hexagonal NNb (space group P-6m2, hexagonal), Ta_i
functional: r2SCAN meta-GGA
remark: not checked against measurements; the whole cell distorts, so it may depend on the cell's size; it pushes an atom of Nb off its site
dissolution energy of Ta, referenced to bulk Ta: 11.34 eV

Ge4Se3S (space group P-1), Br on Se's site, an ordered alloy, on the 2i site with 3 Ge neighbours at a mean 2.56 Å
functional: r2SCAN+rVV10 with HSE06 band edges
remark: this method missed its lab check
charge-state transition level (+/-) referenced to the VBM: 1.33 eV
charge-state transition level (+/-) under the CBM: 0.12 eV

SeZn, V_Zn–V_Zn pair, in its lowest form at each charge
functional: HSE06 hybrid DFT
remark: the pair may not be bound; not checked against measurements
charge-state transition level (2-/3-) referenced to the VBM: 1.61 eV
pressure derivative of the (-2/-3) level position above the valence-band maximum: -34 meV/GPa
rate of change with pressure of E_C − E_T for the (-2/-3) level: 107 meV/GPa

GaSb (space group F-43m), in shear on (001) along [110], other stresses relaxed
functional: DFT (PBEsol)
remark: not checked against measurements
critical engineering shear strain at the stress peak: 24.5 %

reaction Ta((CH3)3CN)(N(CH3)2)(NH)* + H* → Ta((CH3)3CN)(NH)* + HN(CH3)2* on N-terminated ε-TaN(10-11)
functional: rev-vdW-DF2
remark: this method puts whole depositions too far uphill
energy change of the surface reaction, each species adsorbed on its own: 1.17 eV

amorphous Ga-Zn-O with Ga:Zn = 1:2, Ga atom (neighbours O at 1.84, 1.88 and 1.91 Å; H at 1.54 Å; nearest metal Zn at 2.79 Å; 1.54 Å from the defect) at an O vacancy holding one H (charge -1; as H on metal; the missing O was bonded to 3 Ga; nearest metals Ga at 1.5 Å, Ga at 1.9 Å, Ga at 2.0 Å, Zn at 2.5 Å and Zn at 3.4 Å)
functional: LAK on r2SCAN geometries
remark: such values missed their lab check; a learned potential made the glass; it may ionize in a larger cell; metals trap two of the electrons, and in HSE06 such forms are almost never as stable as charge +1
C_Q (e²qQ/h) of ⁷¹Ga: -28.1 MHz
quadrupole asymmetry parameter η: 0.19

baddeleyite (O2Zr), As_O, on the O site with 3 Zr neighbours at a mean 2.09 Å, net spin 0 μB at charge +1 and 1 μB at charge 0, in a metastable form at charge +1
functional: HISS
remark: it has rearranged away from the named sites; a lower electronic state was found; one charge is never the lowest (negative U); such values missed their lab check
classical (Franck-Condon) emission energy for radiative electron capture at charge +1: 0.19 eV
optical ionization energy (vertical) for electron detrapping from charge 0: 3.74 eV

dissociation of adsorbed HCOOH into adsorbed HCOO and H on Ru(0001) with 1.9 preadsorbed Cp ligands per nm², 1.59 nm² cell
functional: optB88-vdW//rev-vdW-DF2
remark: the same calculation in rev-vdW-DF2 missed its lab check on clean surfaces' barriers; the clean surface's cell may differ in width
change in apparent activation energy relative to the clean surface, both measured from the gas phase: -0.13 eV

cubic SrTiO3 (Pm-3m) with Ce on 6.25% of the Ti sites (1.0×10²¹ cm⁻³), periodic array of neutral dopants, at the undoped r2SCAN lattice, no spin-orbit coupling
functional: r2SCAN meta-GGA
remark: not checked against measurements; forms that distort the whole host were lower
dopant-induced shift of the lowest CBM sublevel: 0.057 eV
spectral weight of the lowest level formed by splitting of the conduction band edge E_c: 77 %
change in energy on doping of the second-lowest level arising from the conduction band edge splitting: 0.361 eV
spectral weight of the second-lowest CBM-derived level: 19 %

Ge(110) with one H on each top Ge atom, etch step (*Ge)(*GeH)2GeCl + Cl2(g) → (*GeH)2GeCl2 + *GeCl (Cl2 breaking the Ge-Ge back bond), 1.36 nm² cell
functional: r2SCAN+rVV10
length of the new Ge-Cl bond in the product (shorter of two): 2.20 Å
length of the new Ge-Cl bond in the product (longer of two): 2.21 Å

dissociative attachment of a free electron to gas-phase Y(iPr)Cl2, producing YCl2 and the 2-propyl anion
functional: CCSD(T)//ωB97X-D3(BJ)
remark: not checked against measurements
0 K thermochemical limit for the reaction: 2.89 eV

adsorbate-free W(110), surface W atom (bonded to 10 W, and to N of the adsorbate; 0.2 Å above the adsorbate-free surface's top heavy atom; one of 3 alike) beside reacted Mo(NtBu)2(NMe2)2 (split into C10H24MoN3 (on W) and C2H6N (on W)), coverage 0.67 per nm²
functional: r2SCAN on r2SCAN+rVV10 geometries
remark: other products may be lower
ground-state partial charge on W from Bader analysis: 0.41 e
q_Bader(W) with the core hole (hole charge included): -0.18 e
range (max − min) of W 4f7/2 shifts over like atoms in the initial-state approximation: 0.28 eV

amorphous Ga-Zn-O with Ga:Zn = 5:1, Ga atom (bonded to 4 O; 2.03 Å from the defect) at an O vacancy (charge +2; the missing O was bonded to 3 Ga; nearest metals Ga at 2.0 Å, Ga at 2.2 Å, Ga at 2.2 Å, Ga at 3.1 Å and Ga at 3.6 Å)
functional: LAK on r2SCAN geometries
remark: such values missed their lab check; a learned potential made the glass
C_Q (e²qQ/h) of ⁷¹Ga: 22.0 MHz

cubic In2O3, Na_In, C2-symmetric In site, charge -2, no free-carrier scattering, 1e20 defects/cm³, 300 K, relaxation-time approximation
functional: PBEsol (partly with r2SCAN force constants) + T-matrix and Boltzmann transport
remark: the same calculation in r2SCAN missed its lab check on dopants that give free carriers; the defect's scattering is probably a little low; the change in the bonds probably reaches beyond the atoms calculated
cut-off frequency below which phonon modes account for 50% of the lattice heat conduction: 1.4 THz
phonon mean free path ℓ at which the normalised accumulated κ is 50%: 120 nm

gas-phase reaction Pt(OAc)2 → Pt(OAc) + OAc
functional: CCSD(T)//PBE0-D3(BJ)
remark: not checked against measurements; the program warned about an electronic state
ΔH_diss(298 K) of the bond: 474.4 kJ mol⁻¹

amorphous In-Ga-Zn oxide (In:Ga:Zn = 2:1:2), Zn atom (bonded to 4 O at 1.91 to 2.00 Å) (the lower in coupling of 2 such), defect-free, quenched sample 5
functional: r2SCAN meta-GGA
remark: such values missed their lab check; a learned potential made the glass
zinc-67 quadrupolar coupling C_Q: -18.3 MHz
quadrupole asymmetry parameter η: 0.33

homogeneous gas reaction in which WO2(CH3)Cl and Al(CH3)3 swap ligands to yield WO2(CH3)2 and Al(CH3)2Cl
functional: ωB97X-D3(BJ)
Δ‡S at 298 K and 1 bar (singlet PES, referenced to separated reactants): -198.4 J/(mol K)
ΔE_ZPE (singlet TS minus separated reactants): 10.6 kJ mol⁻¹

Hf(N(CH3)2)4 on the bare (100) surface of TiC, coverage 0.82 per nm², intact
functional: vdW-DF2
shortest bond from adsorbate Hf to surface C: 2.52 Å

(Ge, Ti)-codoped t-ZrO2 (P42/nmc) with dopants on 6.25% and 6.25% of cation sites, respectively, stress-free, one quasi-random Zr28Ge2Ti2O64 cell
functional: r2SCAN+rVV10
effective coordination number of Ge: 4.0
mean interatomic distance from Ge to its bonded neighbors: 1.788 Å
effective coordination number of Zr: 6.4
mean interatomic distance from Zr to its bonded neighbors: 2.138 Å
effective coordination number of Ti: 5.3
mean interatomic distance from Ti to its bonded neighbors: 1.969 Å

TeZn, V_Te, net spin 1 μB at charge +1 and 0 μB at charge 0
functional: r2SCAN + one-dimensional multiphonon theory with HSE06 coupling
remark: one charge is never the lowest (negative U); one vibration describes it poorly; other routes probably dominate; such values missed their lab check badly, and real capture can be far faster
direct NMP electron capture cross section, 300 K, charge state +1: 1.2e-14 cm²

host Si-O bond close to the interface of an amorphous Al2O3 film on amorphous SiO2, 0.4 Å into the amorphous Al2O3 from interface 1, total charge 0, reaction: among the atoms of Si-O + a free H atom, a step that breaks Al-O, Al-O and Al-O and forms Al-O and O-H
functional: r2SCAN+rVV10
remark: one path at one site in one model; a more direct path may be much lower; not checked against measurements
E_TS − E(neutral site) − E(free H atom): 1.41 eV

Ta adatom on Rh(100)
functional: DFT (PBEsol)
remark: the same calculation in r2SCAN+rVV10 missed its lab check on metal adatoms; the adatom is metastable, as it's lower once it enters or rearranges the surface
adsorption energy referenced to the isolated gas-phase atom (negative if bound): -9.425 eV

rock-salt PbSe (space group Fm-3m), As on Se's site, in the growth that favours it most, with chemical potentials relative to the elements of 0 eV for As and -1.16 eV for Se
functional: r2SCAN+rVV10 with HSE06 band edges
remark: not checked against measurements
ΔE_f(q = -1) with the Fermi energy at the VBM: 0.53 eV
defect formation energy at mid-gap: 0.17 eV

wurtzite GaN (space group P63mc), Mg on Ga's site next to Zn on Ga's site, charge 0, spin 1, about Cs symmetry, nucleus: Mg with 4 N at 2.02 to 2.09 Å, part of the defect, 2.09 Å from the atom with the most spin
functional: PBEsol on HSE06 geometries
remark: probably depends on the cell's size; not a gapped ground state in this method
²⁵Mg nuclear quadrupole coupling constant: 5.86 MHz
net unpaired spin inside the atomic Voronoi polyhedron: 0.012 electrons